Computed values

1. cupric oxide (Pm-3m): r2SCAN+U K<sub>0</sub> 183 GPa
2. Ta<sub>2</sub>VMoC<sub>4</sub> (P6<sub>3</sub>/mmc): r²SCAN K<sub>0</sub> 314 GPa
3. Hf<sub>2</sub>SnO<sub>2</sub> (I4/mmm): r²SCAN K<sub>0</sub> 154 GPa
4. hexagonal diplatinum silicide: r²SCAN K<sub>0</sub> 218 GPa
5. L21 AgAuZn<sub>2</sub>: r²SCAN K<sub>0</sub> 124 GPa
6. MgHf<sub>2</sub>ZrN<sub>4</sub> (P4/mmm): r²SCAN K<sub>0</sub> 255 GPa
7. Ba<sub>3</sub>Al<sub>2</sub>O<sub>5</sub>Te (P2<sub>1</sub>3): r²SCAN K<sub>0</sub> 70 GPa
8. Cd<sub>3</sub>Ga<sub>2</sub>As<sub>2</sub>Se<sub>2</sub>S (Cm): r²SCAN K<sub>0</sub> 59 GPa